r2SCAN gives a B dopant on a Zn site in LaInZnTe3 (lanthanum indium zinc telluride) in Cmcm (site fraction 1/6) a computed widest band gap in the vicinity of the Fermi level of 0.908 eV and a computed HOMO-LUMO gap of 0.000 eV.

HSE06 predicts that the (11-20) surface of RbPbTlBr6 in P312 (7.5 Å film) has a computed minimum vertical band gap of 2.962 eV.

PBEsol gives a (010)-oriented surface of RbSr2TaO5 (rubidium strontium tantalum oxide) in Immm (6.2 Å thick film) a computed minimum vertical band gap of 2.330 eV.

vdW-DF-cx gives a Ni dopant on a Si site in A15 trimolybdenum silicide in Pm-3n (site fraction 1/8) (remark: doubtful: it includes the strain energy of another functional's geometry) an energy of substitution of 1.13 eV.

optB88-vdW predicts that Nb2Mo3S7Se3 in Cm has an electronic DOS in a window of about ±0.4 eV centered on the Fermi energy of 0.276 states/eV per atom.

HSE06 gives the Fe-Pd-Au compound Fe2Pd3Au in P4/mmm an electronic DOS in a window of about ±0.2 eV centered on the Fermi energy of 0.364 states/eV per atom, a spin polarization near the Fermi level of -44.64 % and a largest atomic spin magnetic moment of 3.530 μ_B.

r2SCAN gives MgCdZn4P4 (magnesium cadmium zinc phosphide) in C2/m (remark: doubtful: the gap is so narrow that the bands may be inverted) an orientationally averaged effective hole mass (harmonic average) of 0.390 mₑ.

r2SCAN predicts that a Hf dopant on a Zr site (6-fold site) in Zr3Ge2 (zirconium germanide) in P4/mbm (doped with 8.33% hafnium) has a cell length a of 7.207 angstrom, a length of lattice vector c of 3.740 angstrom, an average bond length at the dopant site (6 nearest neighbors) of 2.829 angstrom and a change in cell volume per atom of -0.349 %.

HISS gives a Mg dopant on a Zn site in AuZnGe (gold zinc germanide) in F-43m (site fraction 1/8) an electronic DOS in a window of about ±0.4 eV centered on the Fermi energy of 0.239 states/eV per atom.

PBEsol predicts that a neutral Cu antisite on the Ge site (site 2 of 3) in Ca2Cu3ZnGe4 (calcium copper zinc germanide) in P-4m2 (30-atom cell, μ_i = μ_i(pure element)) has an E_form of 0.50 eV.

SCAN+rVV10 gives MgLa2Zn in Fm-3m (remark: doubtful: it includes the strain energy of another functional's geometry) a ΔE_f of -0.19 eV/atom.

r2SCAN predicts that the Ba-Pd-Zn compound Ba3Pd2Zn4 in C2/m has a cell volume per atom of 27.2 Å3/atom.

PET-MAD-S 1.6 (machine-learned potential) predicts that a (11-20)-oriented surface of InSnSb (indium tin antimonide) in R3m (6.3 Å thick film) has a surface energy of 0.33 J m-2.

PBEsol predicts that Na substituting for Rb in Cs3RbBr4 in I4/mmm (1 in 5) has an energy of substitution of 0.76 eV.

PET-MAD-S 1.6 (machine-learned potential) predicts that CsKSr2STe2 in Cm has a Θ_D (elastic) of 132.2 K.

HSE06 gives Cu substituting for V in VIr3 in Pm-3m (1 in 8) (remark: doubtful: it includes the strain energy of another functional's geometry) an energy of substitution of 2.78 eV.

PBEsol gives a W dopant on a Zr site (next to 4 Co and 3 Ni) in Zr-Co-Ni compound Zr4CoNi3 in Pmm2 (site fraction 1/16) an energy of substitution of 1.20 eV.

HSE06 gives a (0001)-oriented surface of Pt-Pd compound Pt3Pd in P6_3/mmc (9.3 Å thick film) (remark: doubtful: it includes the strain energy of another functional's geometry) a surface energy of 1.31 J m-2.

HSE06 predicts that the (110) surface of AlNbO4 in I41md (9.1 Å film) has a computed energy band gap of 4.22 eV.

OFR2 gives TiCr2Te6 in C2/m a magnetization M of 0.57 μ_B/atom.

HISS predicts that Re2SSe3 in P-1 has a computed minimum vertical band gap of 1.937 eV.

HSE06 gives a neutral vacancy on the Te sublattice (site 2 of 2) in NbWSe3Te in P3m1 (48 atoms/cell) (remark: doubtful: the cells may differ in a second way, such as a distortion that only some of them made, so their differences needn't come from the stated change) an electronic DOS in a window of about ±0.4 eV centered on the Fermi energy of 0.335 states/eV per atom.

PBEsol predicts that a (101)-oriented surface of Nb-V-Mn compound NbV4Mn5 in P4/mmm (11.3 Å thick film) has a work function Φ of 4.04 eV.

r2SCAN gives a (11-20)-oriented surface of LaZnAsN in P6_3mc (4.0 Å thick film) an electronic DOS in a window of about ±0.2 eV centered on the Fermi energy of 0.931 states/eV per atom.